Calculations on the fcc Cu(111)/B/fcc Cu(111) junction with 7.5 B atoms per nm² (listed from the bottom up, close-packed rows parallel, the two leads aligned) with r2SCAN meta-GGA (remark: an idealized interface) yield a ⟨q_Bader⟩ of interlayer B of -0.24 e and a d_min(B-Cu) of 2.03 Å.